Computed values

r2SCAN+rVV10 predicts that C16H38I2N4O2 (space group P-1, no. 2) has a conduction-band effective mass of 23.00 mₑ.

r2SCAN gives SrAg3Ga2 (space group P6/mmm, no. 191) (remark: metallic, and in good metals electrons carry most of the heat) an electronic part of the thermal conductivity at 300 K derived from the electrical resistivity via the W–F law of 23 W/(m K), a ratio of bulk modulus to shear modulus of 3.14, a longitudinal sound velocity vL of 3.61 km s⁻¹, a speed of sound (transverse waves) of 1.71 km s⁻¹, an average speed of sound of 1.92 km s⁻¹, a Debye temp. of 208 K and a κL,min of 0.52 W/(m K).

r2SCAN predicts that Y4Pt3Ag (space group R-3m) has an interband imaginary permittivity ε″ at 3 eV of 5.7 and an interband imaginary permittivity ε″ at 5 eV of 13.

r2SCAN+rVV10 gives Y3GaTe2 (space group Immm, no. 71) a Te 5s PDOS per atom integrated over occupied states of 1.6, a DOS-weighted average of E − EF over occupied Te 5s states of -12.31 eV, a Te 5p PDOS per atom integrated over occupied states of 4.5 and a DOS-weighted average of E − EF over occupied Te 5p states of -3.95 eV.

r2SCAN+rVV10 predicts that ScTeS (space group Cmcm, no. 63) has an EFG tensor eigenvalue Vzz for S of 1.43 ×10²¹ V/m², a S-site field-gradient asymmetry parameter of 0.49, an unsigned quadrupole coupling constant (QCC) of S of 2.39 MHz and a S NQR frequency ν_NQR (highest line) of 1.24 MHz.

r2SCAN gives HfTaSn (space group P4/nmm, no. 129) an electronic density of states N(EF) with SO coupling of 0.42 per eV per atom.

HSE06 gives CsPaH2F8 (space group P-3, no. 147) a calculated min. direct gap of 6.78 eV, a calculated electronic band gap Eg with SOC included of 6.46 eV and a calculated direct gap Eg,dir with spin-orbit coupling included of 6.47 eV.

r2SCAN predicts that NbNiPt5 (space group P4/mmm, no. 123) has a real permittivity ε′ at 633 nm of 18 and an optical dielectric constant (imaginary part, 633 nm) of 29.

r2SCAN+rVV10 gives C3H10ClN3S (space group P-1, no. 2) an effective hole mass along a direction 21° from the a axis of 5.4 mₑ and an effective hole mass at 22 degrees from the direction perpendicular to the a–c plane of 21 mₑ.

r2SCAN predicts that TlCdGaF6 (space group Imma) has a calculated min. direct gap of 4.92 eV and a calculated electronic band gap Eg with SOC included of 4.73 eV.

r2SCAN gives SrMgAu2Al2 (space group P-3m1) a volume of 21.7 Å³ per atom.

r2SCAN predicts that EuZnB5O10 (space group P2_1/c, no. 14) has an avg. Bader vol. (Eu) of 14.5 Å^3, an avg. Bader vol. (Zn) of 9.4 Å^3, an avg. Bader vol. (B) of 1.3 Å^3 and an avg. Bader vol. (O) of 12.4 Å^3.

HSE06 gives Rb2VCl5F (space group I4mm) a maximum absolute site-projected moment within V spheres of 0.76 μ_B.

r2SCAN predicts that HfZrAuZn (space group Amm2) has a Hf 5d PDOS per atom integrated over occupied states of 3.1, a DOS-weighted average of E − EF over occupied Hf 5d states of -2.03 eV, a Zr 4d PDOS per atom integrated over occupied states of 3.3, a DOS-weighted average of E − EF over occupied Zr 4d states of -1.66 eV, an Au 5d PDOS per atom integrated over occupied states of 9.5 and a DOS-weighted average of E − EF over occupied Au 5d states of -5.50 eV.

r2SCAN predicts that YPd7 (space group Fm-3m, no. 225) has an Y 4d PDOS per atom integrated over occupied states of 2.0, a DOS-weighted average of E − EF over occupied Y 4d states of -3.20 eV, a Pd 4d PDOS per atom integrated over occupied states of 9.3 and a DOS-weighted average of E − EF over occupied Pd 4d states of -2.48 eV.

r2SCAN+rVV10 gives C9H14N3O10S3Sm (space group P-1, no. 2) a ratio of bulk modulus to shear modulus of 2.30, a longitudinal sound velocity vL of 4.05 km s⁻¹, a speed of sound (transverse waves) of 2.12 km s⁻¹, an average speed of sound of 2.38 km s⁻¹, a Debye temp. of 326 K and a κL,min of 0.98 W/(m K).